First-principles data

* CoCuIn₃ (space group P3m1), +3% biaxial strain in (112̄0), no Poisson relaxation: DFT-r2SCAN electron-phonon mass enhancement parameter λ 0.183, electron mean free path (EMFP) at 300 K 13.87 nm
* Ca₄Ir₂Pt₂C₃N (space group Fmmm): LAK (remark: doubtful: it includes the strain energy of another functional's geometry) E_f -0.52 eV atom⁻¹
* Nb₃Mo₄ (space group R3m): MACE-MPA-0 (machine-learned potential) (remark: without LO-TO splitting) ω_max(Γ) 249 cm⁻¹
* BaZnOTe (space group P3m1): DFT (LDA) effective mass of electrons 0.16 m₀